ZnPd4Sc5 [P4/mmm], (101) facet, 9.6 Å slab / r2SCAN+rVV10 / vacuum work function 3.80 eV
Zr4Al [I4/m], (110) surface, 9.9 Å film / r2SCAN / vacuum work function 3.34 eV
NiRu4Y5 [P4/mmm], (101) facet, 6.6 Å slab / MVS / vacuum work function 3.31 eV
Pb3Au [I-42m], (101) facet, 8.0 Å slab / MS-B86bl / vacuum work function 3.61 eV
Al5Co6Ti [Cmmm], (010) facet, 6.0 Å slab / LDA / vacuum work function 4.96 eV
Cu2YLaSi2 [P-3m1], (11-20) facet, 4.1 Å slab / r2SCAN (remark: doubtful: the cells may differ in a second way, such as a distortion that only some of them made, so their differences needn't come from the stated change) / vacuum work function 2.97 eV
arsenic [P-3m1], two-dimensional structure, 4-layer-thick film / LDA+SOC / vacuum work function 4.67 eV; vs observed: As (R-3m): work function = 4.72 eV (photoelectric)
AuTa8 [I4/mmm], (110) facet, 13.6 Å slab / HSE06 / vacuum work function 4.82 eV
InPtSr [Pnma], (010) facet, 9.1 Å slab / HSE06 / vacuum work function 3.14 eV
RuSb [Pnma], (010) facet, 9.5 Å slab / rev-vdW-DF2 / vacuum work function 4.74 eV
OsMgO4, (010) slab, film thickness ca. 13 Å, Miller indices {110} referred to the underlying tetragonal lattice / TASK / vacuum work function 5.78 eV
Au5Pt4 [I4/mmm], (110) facet, 6.0 Å slab / PBEsol / vacuum work function 5.73 eV
Sn2Al2Ba3, (100) slab, thickness t ≈ 11 Å / vdW-DF2 / vacuum work function 3.48 eV
Sn3FeLa [I4mm], (100) facet, 9.3 Å slab / HSE06 (remark: doubtful) / vacuum work function 3.76 eV
SnZn2Mg3 [P4/mmm], (110) facet, 7.0 Å slab / r2SCAN+SOC / vacuum work function 4.00 eV
BiSc3Te2 [Immm], (001) facet, 6.2 Å slab / HSE06 / vacuum work function 3.05 eV
Au3GeSb [P-1], (010) facet, 12.4 Å slab / HSE06 / vacuum work function 4.70 eV
Al3PdRh2Zr3 [P-62m], (10-10) facet, 12.3 Å slab / TASK / vacuum work function 3.42 eV
Ti4AuC2Sb [P-6m2], (11-20) surface, 6.2 Å film / HSE06 / vacuum work function 3.69 eV
IrBa2O6 [Fm-3m], (110) facet, 5.7 Å slab / PBEsol / vacuum work function 5.19 eV
MoNb [P4/nmm], (100) facet, 4.5 Å slab / WC / vacuum work function 4.46 eV
Co2PdNi2 [R-3m], (10-11) surface, 4.4 Å film / r2SCAN+rVV10 / vacuum work function 4.61 eV
Ni2PdPt2Fe5 [P4/mmm], (110) facet, 7.4 Å slab / r2SCAN / vacuum work function 4.75 eV
Ti2VSi6 [C222], (001) surface, 19.4 Å film / LDA / vacuum work function 3.96 eV